Simulation summary

| Crystal | Case | Functional | Remark | Result |
|---|---|---|---|---|
| hydroxylated wurtzite ZnO(10-10) with 3.0 terminal OH, 3.0 bridging OH and 3.0 H2O per nm², with AsH3 adsorbed | molecularly adsorbed at 0.75 per nm² | RPBE-D3//r2SCAN+rVV10 | not checked against measurements | E_ad (negative values indicate attraction to the surface) -0.34 eV |
| bilayer of MoSSe (Se-Mo-S from the bottom) on WSe2 in AbA AbA stacking | bottom-up stacking notation, uppercase anions, strained into a commensurate 1×1 cell | HSE06-D3(BJ) on r2SCAN+rVV10 geometries | not checked against measurements; sensitive to the layer spacing, which this method didn't relax | energy measured from that of the AbA BcB registry 130.88 meV per unit cell |
| an O vacancy with added H near the interface of amorphous HfO2 on amorphous InGaZnO4 | 1.9 Å into the amorphous HfO2 from interface 1 | r2SCAN | one site in one model; includes a wider rearrangement of the stack; a lower structure may be missing; the passivant doesn't stay bonded at the defect; binding against interstitial H probably comes from the glass's unlike sites, not an attraction; not checked against measurements | binding energy relative to interstitial H 5.6 Å into amorphous HfO2, bound positive, midgap Fermi level of amorphous InGaZnO4 0.86 eV |
| bare, distorted (100) surface of cubic TaN | N atom (bonded to 2 H and C) of intact adsorbed aniline, areal coverage of 0.65 per square nanometer | r2SCAN on r2SCAN+rVV10 geometries | the thin slab distorts; the surface is metastable, as it has a lower form | ground-state Bader charge of N -1.32 e; Bader atomic charge q(N) in the core-hole final state, hole charge counted -1.34 e; increase in the adsorbate's Bader electron population with the core hole (an overestimate of the charge transfer) 0.68 |